compound & symmetry & system & theory & G [GPa] & E-modulus [GPa] \\
\hline
TaAl2 & P6/mmm & - & DFT-r2SCAN & 46 & 126 \\
CoAu2Ga6 & Immm & - & DFT-r2SCAN & 23 & 64 \\
TiClF₃ & C2/m, #12 & - & r²SCAN+rVV10 & 14 & 36 \\
BaRhPdZn₃ & P6̄m2, #187 & - & DFT-r2SCAN & 33.7 & 89.5 \\
HgHfSe₂ & P3̄m1, #164 & - & r²SCAN+rVV10 & 19 & 47 \\
BaZnOS (barium zinc oxysulfide) & Cmcm, #63 & - & r²SCAN+rVV10 & 41 & 103 \\
Rb₂PtTe₂ & Immm, #71 & - & r²SCAN+rVV10 & 11 & 28 \\
Li₂TiF₆ (lithium hexafluorotitanate) & P3̄1m, #162 & - & DFT-r2SCAN & 45 & 111 \\
Hf₂RhIn₈ & P4/mmm, #123 & - & DFT-r2SCAN & 28.9 & 78 \\
Hf₂HgSe & P6₃/mmc, #194 & - & DFT-r2SCAN & 47 & 125 \\
TiPO3F3 & P-1 & no spin & r²SCAN+rVV10 & 19.1 & 48.8 \\
EuTa₄C₂N₃ & P6₃mc, #186 & - & DFT-r2SCAN & 167 & 418 \\
GdRuSi & P4/nmm, #129 & - & DFT-r2SCAN & 60 & 150 \\
Hf₂Ta₃C₄N & I4/mmm, #139 & - & DFT-r2SCAN & 211 & 513 \\
Hf3B4C & P63/mmc & - & DFT-r2SCAN & 230.3 & 529 \\
ThB₂C & R3̄m, #166 & - & DFT-r2SCAN & 129 & 314 \\